DFT results

| Formula | Space group | Theory | Energy of formation [eV/atom] |
|---|---|---|---|
| Ba2CeF8 | C2/m, No. 12 | DFT-r2SCAN | -4.1 |
| MnPt5Ag2 | I4/mmm, No. 139 | DFT-r2SCAN | -0.2 |
| Y8P3Te4S | R-3m | r²SCAN+rVV10 | -1.9 |
| Ba5Mg18Si13 | P-62m, No. 189 | DFT-r2SCAN | -0.3 |
| Na3BaCa2BiSb2 | Amm2, No. 38 | r²SCAN+rVV10 | -0.9 |
| K2BiPuSe4 | P2/m | r²SCAN+rVV10 | -1.4 |
| Pd7InSe2 | I4/mmm, No. 139 | DFT-r2SCAN | -0.3 |
| Hf2AuZn16 | R3m, No. 160 | DFT-r2SCAN | -0.2 |
| FrBi2Cl7 | Cmmm | r²SCAN+rVV10 | -1.5 |
| Pa3Pu2O9 | I-4m2, No. 119 | r²SCAN+U | -3.8 |
| Ba2CeRhO6 | Fm-3m, No. 225 | DFT-r2SCAN | -2.7 |
| Tl2UPuBr8 | P2/m, No. 10 | r²SCAN+U | -1.6 |
| YSc2Se4 | P2/m | DFT-r2SCAN | -2.0 |
| Ga3Al8 | C2/m, No. 12 | DFT-r2SCAN | 0.1 |
| Ti2Rh3Zn2 | C2/m | DFT-r2SCAN | -0.7 |
| Li3PrPm2Te6 | C2/m, No. 12 | r²SCAN+rVV10 | -1.5 |
| CsCoBr3 | C2/m, No. 12 | r²SCAN+U+rVV10 | -1.2 |
| Rb3In2Sb3 | Cmcm, No. 63 | r²SCAN+rVV10 | -0.5 |
| VIrSi | F-43m | DFT-r2SCAN | -0.7 |
| C7H8N2O4 | P-1, No. 2 | r²SCAN+rVV10 | -0.4 |
| Sc3Mo4 | I4/mmm, No. 139 | DFT-r2SCAN | 0.0 |
| NaNiCo3O8 | C2/m, No. 12 | r²SCAN+U | -1.1 |
| Au2PdAl | P4/mmm, No. 123 | DFT-r2SCAN | -0.4 |
| Li4FeCr3O8 | C2/m, No. 12 | r²SCAN+U | -2.3 |
| Y3Co4Ga4 | I-43m, No. 217 | DFT-r2SCAN | -0.4 |
| InGe6Se8 | R-3, No. 148 | r²SCAN+rVV10 | -0.2 |
| Ag15ZnIn4 | P4/mmm | DFT-r2SCAN | 0.0 |
| BaSrMgAl | F-43m, No. 216 | DFT-r2SCAN | -0.1 |
| MgMnWO6 | P42nm | r²SCAN+U | -2.3 |
| Ag4Au5Ga | P-1 | DFT-r2SCAN | -0.1 |
| ScAgAu2 | Pmmn | DFT-r2SCAN | -0.6 |
| Rb2LiCl3 | Cmcm, No. 63 | r²SCAN+rVV10 | -2.2 |